First-principles data

[r2SCAN+rVV10] zirconium molybdenum nitride (ZrMoN) (P4/nmm): formation energy per atom = -1.33 eV atom⁻¹
[r2SCAN+U] calcium vanadium oxide (CaV7O8) (Fm-3m): elastic shear modulus = 96 GPa, modulus of elasticity in tension = 244 GPa
[HSE06 hybrid DFT] erbium yttrium copper oxide (ErY2CuO6) (C2/m) (remark: 4f levels left out): calculated lowest direct bandgap = 2.28 eV
[r2SCAN meta-GGA] Ba8Sr7Eu(O2)16 (P1): elastic shear modulus = 35 GPa, modulus of elasticity in tension = 91 GPa